With PBEsol ΔSCF on r²SCAN+rVV10 geometries, we obtain for a Sn atom (bonded to 2 Cl, and to O of the surface) of intact adsorbed SnCl2 on α-cristobalite SiO2(101) surface with 4.9 single silanol groups per nm² (surface coverage 0.61 nm⁻²) (remark: not checked against measurements) an EB(Sn 3d5/2) − EB(Sn 3d5/2 of Sn bonded to 2 Cl in gas-phase SnCl2) of -1.06 eV.